Simulation summary

crystal	symmetry	system	method	remark	initial-state shift in Si 2p core-electron binding energy (ΔCEBE) from its perfect-crystal value, for a single atom 3.2 Å from the defect center [eV]	initial-state contribution to the C 1s XPS binding-energy shift from the pristine crystal, averaged over 2 atoms 3.2 Å from the defect centre [eV]	initial-state shift in C 1s core-electron binding energy (ΔCEBE) from its perfect-crystal value, for a single atom 3.3 Å from the defect center [eV]	initial-state shift in Si 2p core-electron binding energy (ΔCEBE) from its perfect-crystal value, for a single atom 3.5 Å from the defect center [eV]	initial-state Si 2p core-level binding-energy shift relative to the perfect crystal (single atom 3.6 Å from the defect center, lower value of the 2 inequivalent sites at that distance) [eV]	initial-state Si 2p core-level binding energy shift relative to the pristine crystal for an atom 3.6 Å from the defect center (higher value of 2 inequivalent site types at that distance) [eV]
4H-SiC	P63mc	C on Si's site next to F on C's site, 4H polytype, charge -3, on the Si site with 4 C at 1.89 to 1.90 Å	DFT (r2SCAN)	such values missed their lab check	-1.56	-0.93	-0.92	-1.57	-1.64	-1.57